Calculated properties

Ir3SmB (space group Pm-3m, No. 221)
functional: WC
net magnetic moment μ: 1.0 μB per atom